| Compound | Space group | System | Theory | Remark | Result |
|---|---|---|---|---|---|
| Ge2Si3C3 | Amm2 | neutral Ge interstitial, 32-atom cell, from the pure elements | GGA-PBEsol | - | defect formation energy 3.52 eV |
| rhombohedral Au2In2SnBi | R3m | point defect In_{Au}⁰ (next to 1 Bi, 6 In and 1 Sn), 24-atom supercell, elemental reference states | LDA | doubtful: it includes the strain energy of another functional's geometry | defect formation energy 0.61 eV |
| Cu3GeO4 | - | (010) surface slab, thickness: approx. 11 Å, indexing: ordered cell, substitution: Se for outermost O | HSE12s | - | calculated energy band gap 0.00 eV |
| monoclinic Hf2ZrS4Se2 | Cm | - | HSE06+D3 | - | calculated energy band gap 1.49 eV |
| monoclinic ScZrFeGe2 | C2/m | - | GGA-PBEsol | - | calculated energy band gap 0.00 eV |
| trigonal InSnBi | P3m1 | point defect Vac_{Bi}⁰, 27-atom supercell, elemental reference states | SevenNet-l3i5 (machine-learned potential) | - | defect formation energy -0.06 eV |
| rhombohedral SrIr2CuGa4 (11-20) surface | R-3m | 6.3 Å thick film | vdW-DF-cx | - | vacuum work function 3.87 eV |
| Ti5Pt4NiGe5 | Cm | neutral Ti vacancy (site 1 of 5), 45-atom cell | GGA-PBEsol | - | calculated gap between the highest occupied and lowest unoccupied levels 0.000 eV |
| NbPdGe | P-62m | neutral H interstitial, 27-atom cell | r²SCAN | - | density of states N(E) averaged over approximately EF ± 0.4 eV 0.633 states/eV per atom |
| rhombohedral SnHgSe2 | R3m | 2D form, 2 monolayers | r2SCAN+D3(BJ) | doubtful | vacuum work function 4.25 eV |
| trigonal Fe2Co3Ga | P-3m1 | - | LDA | - | density of states N(E) averaged over approximately EF ± 0.4 eV 0.779 states/eV per atom; spin polarization near the Fermi level -47.74 %; maximum local spin moment 2.722 Bohr magnetons |
| monoclinic Mo4ReS9Te | Cm | - | r2SCAN+D3(BJ) | - | density of states N(E) averaged over approximately EF ± 0.4 eV 0.400 states/eV per atom; spin polarization near the Fermi level 6.83 %; maximum local spin moment 0.406 Bohr magnetons |
| trigonal FeNiAs | P31m | point defect H_{i}⁰, 27-atom supercell, elemental reference states | GGA-PBEsol | not the ground state | defect formation energy 0.61 eV |
| tetragonal Pt5Cu4 (100) surface | I4/mmm | 4.0 Å thick film | LDA | - | density of states N(E) averaged over approximately EF ± 0.2 eV 1.521 states/eV per atom |
| monoclinic YPd4Zn8 | C2/m | point defect Vac_{Zn}⁰ (site 2 of 4), 26-site supercell | GGA-PBEsol | - | density of states N(E) averaged over approximately EF ± 0.4 eV 0.435 states/eV per atom |
| AgCu4Al3 | Pmma | neutral B interstitial, 32-atom cell | r²SCAN | - | largest displacement of a host atom 0.600 Å |